Calculated properties

- rhombohedral Ba2NH (barium nitride hydride) (space group #166), +0.5% (0001) biaxial strain: PET-OMat-S (machine-learned potential) strain energy E_s 0.302 meV atom⁻¹, direction-averaged in-plane stress σ_ip (positive for tension) 0.390 GPa
- rhombohedral GaAlN2 (space group #166), +2% (11-20) biaxial strain, out-of-plane dimension fixed: PBE+D3 computed band gap 1.89 eV
- rock-salt LaTe (space group Fm-3m), -4.5% biaxial strain in the (111) plane: PBEsol density of states within about 0.2 eV of the Fermi energy 0.601 states/eV per atom, mean Fermi velocity ⟨v_F⟩ 6.855 10⁵ m/s, isotropically averaged Drude plasma energy 4.942 eV, ħω_p,ab 4.950 eV, free-carrier plasma energy in the c direction 4.926 eV, orientation-averaged ρλ product 14.78 10⁻¹⁶ Ω m²
- antifluorite Mg2Sn (space group Fm-3m): PBEsol cell length a 6.746 Å, volumetric mass density 3.620 g/cc, average nearest-neighbor distance 2.921 Å, min. Mg–1NN distance 2.921 Å, longest Mg bond length in the first coordination shell 2.921 Å [experiment: a = 6.765 Å (antifluorite, 298 K), density = 3.53 g/cm³ (antifluorite)]
- trigonal Hf2ZrCN2 (space group #156): PET-OMat-S (machine-learned potential) incompressibility 230 GPa
- rock-salt YSb (space group Fm-3m): RPBE (remark: without LO-TO splitting) highest optical phonon frequency at Γ 152 1/cm
- trigonal TiSiC2 (space group #156): PBEsol (remark: without LO-TO splitting) highest optical phonon frequency at Γ 721 1/cm
- zinc-blende gallium phosphide: PBEsol conduction-band effective mass 0.31 m_0 [experiment: electron mass = 0.25 m_e (n-type, cyclotron mass, B along [100], pulsed-field cyclotron resonance)]